Simulation summary

We ran r2SCAN meta-GGA on tetragonal W5Si3 in I4/mcm (W5Si3 structure, sheared on the (110) plane in the [001] direction, all other stresses zero) and found that its distance between the W-Si neighbours that the load stretches most (at 28% shear strain) is 3.590 Å.